ScCmO3 (space group Pnma) by r2SCAN => average Sc Bader charge 2.07 e, average Bader charge of Cm 2.09 e, average O Bader charge -1.39 e
Sn₂GeF₆ (space group P1̄) by r2SCAN => average Sn Bader charge 1.61 e, average Ge Bader charge 1.51 e, average F Bader charge -0.79 e
Ba2EuReO6 (space group I4/m) by r2SCAN => average Ba Bader charge 1.58 e, average Eu Bader charge 1.81 e, average Re Bader charge 2.71 e, average O Bader charge -1.28 e
UIBr₂ (space group Cmcm) by r2SCAN+rVV10 => average U Bader charge 1.95 e, average I Bader charge -0.58 e, average Br Bader charge -0.68 e